DFT results

* 5-layer stack of WSe2 in AbA BcB CbC BaB AbA stacking, stacking written from the bottom layer up, anion sites capitalized: r²SCAN+rVV10 (remark: not checked against measurements) mean on-site electrostatic potential of layer 2 with respect to that of layer 1 (layers labeled from the bottom) -39.4 mV, 2D electron density gained by layer 2 from layer 1 beneath it 1.33 ×10¹² cm⁻², mean on-site electrostatic potential of layer 3 with respect to that of layer 2 (layers labeled from the bottom) -0.9 mV, 2D electron density gained by layer 3 from layer 2 beneath it -0.03 ×10¹² cm⁻², mean on-site electrostatic potential of layer 4 with respect to that of layer 3 (layers labeled from the bottom) -47.7 mV, 2D electron density gained by layer 4 from layer 3 beneath it 1.45 ×10¹² cm⁻²
* a 4-layer stack of WS2 in AbA CaC BcB CbC stacking, sites lettered from the bottom, anions in capitals: rev-vdW-DF2 (remark: not checked against measurements) mean on-site electrostatic potential of layer 2 with respect to that of layer 1 (layers labeled from the bottom) 68.8 mV, mean on-site electrostatic potential of layer 3 with respect to that of layer 2 (layers labeled from the bottom) 60.6 mV, mean on-site electrostatic potential of layer 4 with respect to that of layer 3 (layers labeled from the bottom) -8.3 mV
* a 4-layer stack of BN in Ab Bc Ca Ab stacking, sites lettered from the bottom, anions in capitals: HSE06 on r²SCAN+rVV10 geometries (remark: not checked against measurements) mean on-site electrostatic potential of layer 2 with respect to that of layer 1 (layers labeled from the bottom) 133.7 mV, mean on-site electrostatic potential of layer 3 with respect to that of layer 2 (layers labeled from the bottom) 116.9 mV, mean on-site electrostatic potential of layer 4 with respect to that of layer 3 (layers labeled from the bottom) 90.2 mV
* 5-layer stack of MoS2 in AbA CaC AbA CaC AcA stacking, stacking written from the bottom layer up, anion sites capitalized: HSE06 on r²SCAN+rVV10 geometries (remark: not checked against measurements) mean on-site electrostatic potential of layer 2 with respect to that of layer 1 (layers labeled from the bottom) 56.4 mV, mean on-site electrostatic potential of layer 3 with respect to that of layer 2 (layers labeled from the bottom) -49.8 mV, mean on-site electrostatic potential of layer 4 with respect to that of layer 3 (layers labeled from the bottom) 49.6 mV, mean on-site electrostatic potential of layer 5 with respect to that of layer 4 (layers labeled from the bottom) -6.7 mV
* 3-layer stack of H-MoTe2 in AbA CaC AcA stacking, stacking written from the bottom layer up, anion sites capitalized: optB86b-vdW (remark: not checked against measurements) mean on-site electrostatic potential of layer 2 with respect to that of layer 1 (layers labeled from the bottom) 62.1 mV, mean on-site electrostatic potential of layer 3 with respect to that of layer 2 (layers labeled from the bottom) -7.2 mV
* 4 ML MoSe₂ film with an AbA-CaC-AbA-BcB stacking pattern, stacking written from the bottom layer up, anion sites capitalized: HSE06 on r²SCAN+rVV10 geometries (remark: not checked against measurements) mean on-site electrostatic potential of layer 2 with respect to that of layer 1 (layers labeled from the bottom) 52.7 mV, mean on-site electrostatic potential of layer 3 with respect to that of layer 2 (layers labeled from the bottom) -46.6 mV, mean on-site electrostatic potential of layer 4 with respect to that of layer 3 (layers labeled from the bottom) -54.1 mV
* 3-layer stack of InSe in AbbA BaaB AbbA stacking, stacking written from the bottom layer up, anion sites capitalized: rev-vdW-DF2 with spin-orbit coupling (remark: not checked against measurements) mean on-site electrostatic potential of layer 2 with respect to that of layer 1 (layers labeled from the bottom) 16.6 mV, mean on-site electrostatic potential of layer 3 with respect to that of layer 2 (layers labeled from the bottom) -16.6 mV